We ran r2SCAN on tetragonal Ti2Nb2Ga [I4/mmm, #139] and found that its net magnetic moment is 0.36 μB/atom.
We ran HSE06 on monoclinic Na5InS4 [P2_1/m, #11] and found that its calculated band gap is 3.06 eV.
When orthorhombic EuRhPd [Imma, #74] is calculated with r2SCAN, the largest atomic moment is 6.78 μB, the magnetisation is 1.34 T, the size of the spin polarisation at Fermi level is 70 % and the lead of parallel spins over the best other order is 45 meV per magnetic atom.
We ran r2SCAN+U+rVV10 on beta-CoSO4 and found that its density is 3.82 g/cm³ and its energy above competing phases is -213 meV/atom. In the lab, it shows a density of 3.71 g/cm³ (H0_9 type).
When tetragonal MgV4O5 [I4/m, #87] is calculated with r2SCAN, the net magnetic moment is 0.00 μB/atom.
When NaMgH3 [Pnma] is calculated with HSE06, the calculated least direct gap is 4.53 eV.
When trigonal ZrTi3Ni12 [P-3m1, #164] is calculated with a learned potential, harmonic, on a structure that the potential relaxed and DFT didn't, the lowest optical phonon at Γ (negative if imaginary) by a learned potential is 104 cm⁻¹, the highest phonon at Γ without the LO shift by a learned potential is 296 cm⁻¹, the lowest phonon among the waves that double the cell (negative if imaginary) by a learned potential is 61 cm⁻¹, the most imaginary phonon (negative, or 0 if there is none) by a learned potential is 0 cm⁻¹, the top of the phonon spectrum by a learned potential is 296 cm⁻¹ and the mean phonon frequency by a learned potential is 206 cm⁻¹.
When orthorhombic HfWOs [Cmmm, #65] is calculated with PBE, the formation energy is -0.38 eV/atom.
When monoclinic KMn3O6 [C2/m, #12] is calculated with r2SCAN, the formation energy is -2.09 eV/atom.
We ran r2SCAN+rVV10 on rhombohedral TlAgPbTe2 [R-3m, #166] and found that its net magnetic moment is 0.00 μB/atom.
When tetragonal RhPt2Al2 [P4/mmm, #123] is calculated with r2SCAN, the density is 12.92 g/cm³, the cohesive energy is 5.78 eV/atom and the states at Fermi level is 0.247 per eV per atom.
We ran PBE on ScTi3B4N2 [R-3m] and found that its volume is 9.3 Å³/atom.
We ran r2SCAN on rhombohedral RbLi4Ca2Sb3 [R-3m, #166] and found that its volume is 26.5 Å³/atom.
When hexagonal HfOsSi [P-62m, #189] is calculated with LDA, the volume is 15.7 Å³/atom.
When tetragonal LuOCl [P4/nmm, #129] is calculated with HSE06, the volume is 18.8 Å³/atom.
We ran PBE on Heusler Fe2MnSi and found that its formation energy is -0.33 eV/atom.